DFT (r2SCAN) run on TaTiLaO6 in No. 5 finished: C46 = -8.0 GPa
DFT (r2SCAN) run on Pa2ClF8 in No. 12 finished: magnitude of the Pa spin magnetic moment with spin-orbit coupling = 0.32 Bohr magnetons, total spin magnetization with SOC = 0.85 μB per formula unit
DFT (r2SCAN) run on Zn7Ir2Ba3 in No. 139 finished: partial DOS of Ba 5d states at EF per eV and Ba atom = 0.61, partial DOS of Ir 5d states at EF per eV and Ir atom = 0.17, partial DOS of Zn 3d states at EF per eV and Zn atom = 0.006
DFT (r2SCAN) run on InMgY2C in No. 123 finished: main component Vzz of the EFG tensor at Y = -20.5 ×10²¹ V/m², EFG asymmetry parameter η at the Y site = 0.06, main component Vzz of the EFG tensor at Mg = -4.01 ×10²¹ V/m², EFG asymmetry parameter η at the Mg site = 0.00, magnitude of CQ(Mg) = 19.3 MHz, frequency of the uppermost Mg NQR line = 5.79 MHz
DFT (r2SCAN) run on VZn in Cmme finished: position of the reflectivity dip = 600 nm, reflectance at the dip = 52 %
DFT (r2SCAN) run on Y2Ni3GaSn4 in P-4m2 finished: R(450 nm) = 46 %, R(550 nm) = 49 %, R(633 nm) = 54 %, R(650 nm) = 55 %
r²SCAN+rVV10 run on Rh2NiBa8 in No. 12 finished: formation energy from the elements = -0.08 eV atom⁻¹
r²SCAN shifted to the HSE06 gap run on MgSiO3 in Pna21 finished: direct absorption onset at α = 1 μm⁻¹ = 7.18 eV, computed optical absorption onset relative to Eg = 0.42 eV, direct absorption onset at α = 10 μm⁻¹ = 8.20 eV, α_direct at λ = 589 nm = 0.00 per μm, maximum theoretical PV efficiency for a 0.5-micrometer-thick absorber (direct absorption only) = 0.0 %
DFT (r2SCAN) run on Zn3RhSr in No. 129 finished: K0 = 62 GPa
DFT (r2SCAN) run on Ca2NiRhZn in Imm2 finished: mean net atomic charge of Ca from Bader analysis = 1.29 e, mean net atomic charge of Ni from Bader analysis = -0.87 e, mean net atomic charge of Rh from Bader analysis = -1.42 e, mean net atomic charge of Zn from Bader analysis = -0.30 e
r²SCAN+rVV10 run on RbGaZrBr6 in P-31c finished: average atomic basin volume of rubidium from Bader analysis = 29.3 Å3, average atomic basin volume of gallium from Bader analysis = 23.1 Å3, average atomic basin volume of zirconium from Bader analysis = 12.8 Å3, average atomic basin volume of bromine from Bader analysis = 41.8 Å3
DFT (r2SCAN) run on Y3Ir2Ga in P4/mmm finished: main component Vzz of the EFG tensor at Ga = 1.67 ×10²¹ V/m², EFG asymmetry parameter η at the Ga site = 0.00, magnitude of CQ(Ga) = 6.92 MHz, frequency of the uppermost Ga NQR line = 3.46 MHz
DFT (r2SCAN) run on Zn2Pt8As in No. 123 finished: computed band gap including spin-orbit coupling = 0.00 eV
DFT (r2SCAN) run on MgCe in No. 123 finished: largest sphere-integrated spin magnetisation = 1.22 Bohr magnetons [observed: MgCe (CsCl type, Pm-3m): ordered moment = 1.85 μB (for Ce, 4.2 K)]
r²SCAN shifted to the HSE06 gap run on AcRhTcO6 in P312 finished: computed optical absorption onset relative to Eg = 0.10 eV, direct absorption onset at α = 10 μm⁻¹ = 1.39 eV, α_direct at λ = 589 nm = 28 per μm, maximum theoretical PV efficiency for a 0.5-micrometer-thick absorber (direct absorption only) = 29.9 %
r²SCAN + SOC run on VInNa2F8 in No. 65 finished: orbital moment of V for a-axis magnetisation = -0.047 Bohr magnetons, V orbital moment for magnetization along the c axis = -0.032 Bohr magnetons